Simulation summary

According to DFT (r2SCAN), Ba3Rh2WO9 in P63/mmc has an in-plane electron effective mass m*ab of 3.8 mₑ and an effective electron mass in the c direction of 1.2 mₑ.
At the r2SCAN+rVV10 level, LaAgSnTe3 in P21/m shows an effective electron mass at 10° to the [10−1] direction of 1.4 mₑ and an effective electron mass m*e (⊥ to that direction) of 0.52 mₑ.
According to DFT (r2SCAN), Ba3MgRuIrO9 in P-3m1 has an in-plane electron effective mass m*ab of 2.8 mₑ.
According to DFT (r2SCAN), Rb3LuSi2O7 in P63/mmc has an in-plane electron effective mass m*ab of 0.59 mₑ and an effective electron mass in the c direction of 0.48 mₑ.
According to r2SCAN+U, Tl3SnV2F9 in P-3m1 has an in-plane electron effective mass m*ab of 1.1 mₑ and an effective electron mass in the c direction of 0.75 mₑ.
At the r2SCAN+rVV10 level, C12H32Se2Si4 in P-1 shows an effective electron mass at 28° to the [01−1] direction of 0.91 mₑ, a conduction-band effective mass at 5° from the a axis of 1.6 mₑ and an electron m* at 19° relative to the a–b plane normal of 2.2 mₑ.
At the r2SCAN+rVV10 level, Ca6PoSe5 in C2/m shows an effective electron mass at 6° to the [10−1] direction of 0.39 mₑ, an effective electron mass at 6° to the [101] direction of 0.40 mₑ and an electron m* (∥ b) of 0.41 mₑ.
At the DFT (r2SCAN) level, K2HgZn2H6 in P-1 shows an effective electron mass at 5° to the [011] direction of 0.21 mₑ, a mn* at 10° to the bc-plane normal of 1.0 mₑ and an effective electron mass at 9° to the [01−1] direction of 17 mₑ.